K6SbCl3 (space group Pmn21) was studied in HSE, where its calculated E_gap equals 1.17 eV.